Simulation summary

Calculations on Sb on Se's site in 2H-WSe2 (P63/mmc) with DD-RSH-CAM yield a nearest-neighbor Sb-W distance (charge state 0) of 2.71 Å and a Sb dopant offset from the lattice site at q = 0 of 0.28 Å.